orthorhombic SiSe (silicon monoselenide) in No. 36, two-dimensional structure, 2-layer stack by MVS → ionisation energy 5.13 eV